Calculations on CaIrZn (No. 74) with PET-OMAD-S (machine-learned potential) yield a polycrystalline shear modulus in the Voigt-Reuss-Hill approximation of 47.98 GPa, a modulus of elasticity (Hill average) of 126.0 GPa, a Poisson's ratio (Hill) of 0.314, a longitudinal wave velocity of the polycrystalline aggregate of 4.325 km s⁻¹, a polycrystalline shear wave velocity of 2.254 km s⁻¹ and a Debye temperature from elastic wave velocities of 289.5 K.
Calculations on NbVB4 (No. 47) (1:1 superlattice) with RPA@r2SCAN yield a ΔE_f of -0.71 eV/atom.
With TM, we obtain for HfGe (Cmcm) (remark: doubtful) a mean magnitude of the group velocity on the Fermi surface of 4.629 10⁵ m/s.
With r2SCAN+rVV10, we obtain for Nb3Se2Te4 (No. 156) (P = 1 GPa) (remark: without LO-TO splitting) a highest phonon wavenumber at q = 0 (without LO–TO splitting) of 280 cm⁻¹.